DFT results

| Formula | System | Method | Remark | Binding energy of the Ru 3d5/2 photoemission line (zero at the Fermi level, calibrated using one measured line) [eV] | XPS chemical shift of Ru 3d5/2 from the substrate component [eV] |
|---|---|---|---|---|---|
| bare Ru(0001) surface | surface Ru atom (bonded to 9 Ru, and to Co of the adsorbate; level with the adsorbate-free surface's top heavy atom; one of 3 alike) beside the adsorbed product of the step Co(C5H5)(CO)* → Co(C5H5)* + CO* (earlier: CoCp(CO)2 dissociates at its bond to CO), at a coverage of 0.99/nm² | PBEsol ΔSCF on r2SCAN+rVV10 geometries | its lab check passed, but had no case like this; not fully relaxed in its magnetic state; may be in another magnetic state; the product may have lower forms | 279.81 | -0.18 |